Calculations on CsBa (space group C2/m) with DFT (PBEsol) yield a shortest distance from Cs to its first shell of neighbours of 4.398 Å and a longest distance from Cs to its first shell of neighbours of 5.158 Å.